Calculated properties

crystal & symmetry & theory & electron band mass [m0] \\
\hline
YbFeOSe & P63mc & DFT-r2SCAN & 3.30 \\
TlSrTbBr6 & P-31c & r2SCAN+rVV10 & 1.30 \\
Tl3SbSe3 & P213 & r2SCAN+rVV10 & 0.64 \\
TlPb2NpBr8 & P2/m & r2SCAN+rVV10 & 20.00 \\
hilgardite-type Eu2B5O9Cl & - & DFT-r2SCAN & 0.63 \\
Ra2CaC6O6N6 & R-3 & DFT-r2SCAN & 4.00 \\
Ca3AlP3 & P21/c & DFT-r2SCAN & 0.65 \\
Na4Ru(NO2)6·H2O & C2/c & DFT-r2SCAN & 4.50 \\
CaBiS2Cl & C2/m & r2SCAN+rVV10 & 0.44 \\
Ho3YN4 & Pm-3m & DFT-r2SCAN & 0.20 \\
Ba3PbHf2O9 & P-3m1 & DFT-r2SCAN & 1.00 \\
C6H6N4O3Pb & P21/c & r2SCAN+rVV10 & 6.90 \\
KTlZnCl6 & P312 & r2SCAN+rVV10 & 1.00 \\
RbK2Au3P2 & R-3m & r2SCAN+rVV10 & 0.31 \\
C3H6LiO7P & P-1 & r2SCAN+rVV10 & 3.40 \\
C5H8IN3 & P21/c & r2SCAN+rVV10 & 4.70 \\
Ag3FeV2O8 & C2/c & r2SCAN+U & 5.20 \\
HfF4·3H2O & P21/c & r2SCAN+rVV10 & 5.50 \\
BaTiF6 & R-3 & DFT-r2SCAN & 33.00 \\
K2Ag2SiS4 & Fddd & DFT-r2SCAN & 0.35 \\
C16H20Fe4MoN4O20 & I-42m & r2SCAN+rVV10 & 23.00 \\
TlAcTa2O7 & P4/mmm & DFT-r2SCAN & 0.57 \\
NdTaO4 & P21/c & DFT-r2SCAN & 1.40 \\
Na3PaO4 & Cmmm & DFT-r2SCAN & 8.50 \\
CsSrTmBr6 & P312 & r2SCAN+rVV10 & 3.70 \\
Tl3La2HoSe6 & C2/m & r2SCAN+rVV10 & 0.90 \\
SrCuAs & I41md & DFT-r2SCAN & 0.96 \\
Mg2ZnSeS2 & Cmc21 & DFT-r2SCAN & 0.24 \\
NaCuScCl6 & C2 & DFT-r2SCAN & 28.00 \\
BaNi(CO3)2 & R-3m & r2SCAN+U & 3.60 \\
Zn3(BO3)(PO4) & P-6 & DFT-r2SCAN & 0.46 \\
HgZn3S4 & Pmn21 & DFT-r2SCAN & 0.19 \\